Simulation summary

1. a free-standing (011) film of 7 cation layers cut from polar orthorhombic (Pca21) Hf0.5Zr0.5O2, polar axis c, Hf and Zr in alternate planes, bare: HSE06 on r²SCAN+rVV10 geometries (remark: not checked against measurements; includes the effect of the field from its faces' net charge; it may have no barrier to the lower form; only metastable) excess energy per surface area (mean of both faces, relative to the crystal) 1.648 J/m², energy relative to the bulk monoclinic (P21/c) phase 617.4 meV per cation
2. free-standing (111) slab of polar orthorhombic (Pca21) ZrO2 with 5 cation layers, c as the polar axis, uptake of 1 HCl per surface in a 46 Å² cell: r²SCAN on r²SCAN+rVV10 geometries (remark: not checked against measurements; includes the effect of the field from its faces' net charge; it may have no barrier to the lower form; only metastable) excess energy per surface area (mean of both faces, relative to the crystal and free HCl at 0 K) 0.770 J/m², energy relative to the bulk monoclinic (P21/c) phase and free HCl at 0 K 269.8 meV per cation, energy change from the bare film (per HCl taken up, negative if favorable) -1.653 eV
3. isolated HfO2(011) slab of 5 cation layers cleaved from the bulk polar orthorhombic Pmn21 phase, 3.4 × 5.1 × 3.8 Å cell setting, +1.5% equibiaxial strain, adsorbate-free: r²SCAN+rVV10 (remark: not checked against measurements; includes the effect of the field from its faces' net charge) excess energy per surface area (mean of both faces, relative to the equally strained crystal) 1.576 J/m², energy relative to the bulk monoclinic (P21/c) phase without strain 565.4 meV per cation
4. 2-cation-layer free-standing (100) slab of α-PbO2-structured TiO2 (Pbcn), hkl relative to a 4.5 Å × 5.5 Å × 4.9 Å cell, unpassivated: HSE06 on r²SCAN+rVV10 geometries (remark: not checked against measurements; the film left that phase as it relaxed, and what it became depends on the search) excess energy per surface area (mean of both faces, relative to the crystal) 1.176 J/m², magnitude of the difference between its faces' vacuum levels 0.00 eV